Simulation summary

[LDA] tetragonal P42/nmc ZrO₂ with Ga and V substituting 9.38% and 9.38% of the cations, respectively, fully relaxed, single Zr₂₆Ga₃V₃O₆₄ SQS (remark: not checked against measurements; the tetragonal cell is distorted, and is tetragonal only on average): shortest pseudocubic lattice parameter = 4.986 Å, middle pseudocubic lattice parameter = 5.000 Å, long-axis lattice parameter of the pseudocubic cell = 5.182 Å